First-principles data

| Formula | System | Method | Remark | ΔV (electrostatic potential averaged over atomic sites, layer 2 − layer 1, counted from the bottom) [mV] | ΔV (electrostatic potential averaged over atomic sites, layer 3 − layer 2, counted from the bottom) [mV] | ΔV (electrostatic potential averaged over atomic sites, layer 4 − layer 3, counted from the bottom) [mV] | ΔV (electrostatic potential averaged over atomic sites, layer 5 − layer 4, counted from the bottom) [mV] |
|---|---|---|---|---|---|---|---|
| 5-layer WS2 slab with the stacking sequence AbA-BaB-AcA-BaB-AbA | stacking listed bottom to top, anions in uppercase | rev-vdW-DF2 with spin-orbit coupling | not checked against measurements | 8.3 | -58.9 | 58.9 | -8.3 |